Calculations on TaPb2ScO6 [Pmm2] ((001)-plane biaxial strain: +1%) with CHGNet 0.3.0 (machine-learned potential) yield an energy relative to the unstrained cell of 1.936 meV/atom and a mean in-plane stress, positive in tension of 2.131 GPa. Calculations on Mo (uniaxial strain ∥ [111]: +2.4%) with PET-OMAD-S (machine-learned potential) yield an energy relative to the unstrained cell of 5.230 meV/atom and a uniaxial stress, positive in tension of 4.360 GPa. With PET-OMat-S (machine-learned potential), we obtain for ordered NbAs0.25P0.75 [Pmm2] ((001)-plane biaxial strain: +2%) an energy relative to the unstrained cell of 13.83 meV/atom and a mean in-plane stress, positive in tension of 6.394 GPa. Calculations on Ga4TeSe2S [R3m] ((0001)-plane biaxial strain: +4.5%) with PBE+D3(BJ) yield an energy relative to the unstrained cell of 28.38 meV/atom and a mean in-plane stress, positive in tension of 3.878 GPa.